* amorphous InGaZnO4 (cooled at 3 K/ps), Ga atom (bonded to 4 O; 3.81 Å from the defect) at an O vacancy (charge 0; the missing O was bonded to 2 In and 1 Ga; nearest metals Ga at 1.5 Å, In at 1.8 Å, In at 2.4 Å, Zn at 3.2 Å and Zn at 3.2 Å): r²SCAN (remark: not checked against measurements; a learned potential made the glass; with the core hole its sign may differ) initial-state contribution to the Ga 1s binding energy shift from the average over Ga atoms in the defect-free film 0.08 eV, defect-induced initial-state shift in the Ga 1s binding energy of the same atom -0.15 eV